CoIr4Ru4 [#139] / vdW-DF-cx / theoretical band gap 0.00 eV
Al3LaPt4 [#166], Sn-on-Al substitution (8-fold site), 1 in 21 / optB86b-vdW / mean density of states in a window of roughly ±0.4 eV centred on E_F 0.308 states/eV per atom
Bi2Sb2Se3Te3, 2D sheet / r²SCAN+D3(BJ) (remark: doubtful: it includes the strain energy of another functional's geometry) / alloy formation energy referenced to the corresponding BiSbTe3 and BiSbSe3 sheets 15.88 meV/atom
Rb2PdF2Cl2 [Pmm2], neutral Cl interstitial, 28-atom cell, from the pure elements / r²SCAN+D3(BJ) / formation energy 0.55 eV
Cd2P3I [C2/c], (010) surface, 13.9 Å film / HSEsol / CBM depth below vacuum 4.04 eV
TiGeO4 [I41md] / HSE06 / theoretical maximum gap around the Fermi energy 3.200 eV / theoretical highest occupied to lowest unoccupied eigenvalue gap 3.200 eV
CaCo2Si2 [I4/mmm], (100) surface, 11.5 Å film / HSE06 / mean density of states in a window of roughly ±0.2 eV centred on E_F 0.347 states/eV per atom
TiNb4Ge3 [I4/mcm], (101) surface, 6.7 Å film / PBEsol / surface energy per unit area 2.14 J m-2
Ge3N4O3Y2(100) surface [#113], 11.7 Å film / LDA / E_vac − E_VBM 5.65 eV
Cl6HgMnRb2(11-20) surface [#148], 10.9 Å film / r2SCAN (remark: not the ground state) / E_vac − E_VBM 6.36 eV
Cs2HgF5 [P4/mmm], Zn substituting for Hg, 1 in 4 / r2SCAN / lattice parameter a 6.379 Å / c 4.486 Å / mean dopant–neighbour distance over the 6 closest atoms 1.988 Å / relative change in mean atomic volume -2.296 %
Sm3YRh4 [Im-3m] / PET-OMat-S (machine-learned potential) / formation energy per atom -0.73 eV atom⁻¹
niobium gallium carbide MAX phase [#194], Pt-on-Ga substitution, 1 in 8 / rev-vdW-DF2 (remark: doubtful: it includes the strain energy of another functional's geometry) / substitution energy E_sub 0.04 eV
Br6CsIn2Y [#146], S-on-Br substitution (site 1 of 2), 1 in 18 / HSE06 (remark: doubtful: it includes the strain energy of another functional's geometry) / substitution energy E_sub 1.68 eV
Cl2FrK(11-20) surface [#166], 4.7 Å film / HLE16 / CBM depth below vacuum 1.43 eV
Sb2S3 [P-1] / HSE12s / theoretical band gap 2.58 eV [measured: Sb2S3 (Pnma): band gap = 1.78 eV (direct)]
Ga2In3P4Sb(11-20) surface [#160], 4.1 Å film / PBEsol / surface energy per unit area 0.45 J m-2
BBiS4Sr [#12] / PBEsol+D3(BJ) (remark: doubtful: it includes the strain energy of another functional's geometry) / formation energy per atom -1.03 eV atom⁻¹
BrCl5PtTl2(100) surface [#107], 10.4 Å film / PBEsol / E_vac − E_VBM 6.72 eV
GdRbSe2 [#166] / HSE06 / net magnetization 1.75 μ_B/atom
InAl3PSb3 [Pmm2], neutral Sb vacancy (site 3 of 3), 32-atom cell, from the pure elements / r2SCAN / formation energy 3.81 eV
Au3GaSn(001) surface [#11], 8.6 Å film / r2SCAN / mean density of states in a window of roughly ±0.2 eV centred on E_F 0.385 states/eV per atom
S4TeZr [#12] / rVV10 (remark: without LO-TO splitting) / maximum zone-center phonon frequency (no LO-TO splitting) 303 cm-1
cobalt(II) selenide (CoSe), S-on-Se substitution in a sheet, 1 in 18 / LDA (remark: doubtful: it includes the strain energy of another functional's geometry) / substitution energy E_sub -0.84 eV